1. monoclinic HgCd$_{5}$Te$_{6}$ (Cm, No. 8): r2SCAN meta-GGA hole conductivity effective mass (directional harmonic mean) 0.165 m₀
2. rubidium lithium antimonide (RbLi2Sb) (Fm-3m): r2SCAN meta-GGA hole conductivity effective mass (directional harmonic mean) 0.267 m₀
3. monoclinic K$_{2}$N$_{2}$O$_{3}$S$_{3}$ (Pm, No. 6): DFT (PBEsol) hole conductivity effective mass (directional harmonic mean) 3.823 m₀
4. gallium(II) telluride, sheet, both in-plane lattice constants changed by +0.75%: rev-vdW-DF2 hole conductivity effective mass (directional harmonic mean) 1.720 m₀, E$_{strained}$ − E$_{unstrained}$ 0.899 meV per atom, mean normal membrane stress (tension positive) 0.511 N/m
5. trigonal Mg$_{2}$ZnO$_{3}$ (P$\bar{3}$m1, No. 164): DFT (PBEsol) (remark: doubtful) hole conductivity effective mass (directional harmonic mean) 2.109 m₀
6. hexagonal indium monotelluride (P$\bar{6}$m2, No. 187), (0001) biaxial strain, ε = -0.75%: r2SCAN meta-GGA hole conductivity effective mass (directional harmonic mean) 0.178 m₀ [experiment: unstrained InTe (tetragonal, I4/mcm): hole mass = 0.26 m_e]
7. Li4Br3Cl (Pm-3m), +3.38% shear strain between [001] and [110]: DFT (PBE) (remark: doubtful) hole conductivity effective mass (directional harmonic mean) 0.948 m₀
8. triclinic Be$_{4}$I$_{5}$Br$_{3}$ (P1, No. 1), at 1 GPa: PBE+D3(BJ) (remark: doubtful) hole conductivity effective mass (directional harmonic mean) 0.992 m₀